Computed values

a Fe4ErSi2(110) slab (space group Pnnm, No. 58) was studied in r²SCAN, where its E_surf equals 1.94 J m-2.
a CoFe2Mn2(10-14) slab (space group R-3m, No. 166) was studied in r²SCAN, where its E_surf equals 2.06 J m-2.